DFT results

Mn at the bcc-Mo Σ17 (530)[001] symmetric tilt grain boundary, substituting on the most compressed Mo site, one solute atom per 0.87 nm² by r2SCAN meta-GGA (remark: this method missed its lab check) → segregation energy ΔE_seg from a bulk Mo substitutional site (negative if bound) -0.23 eV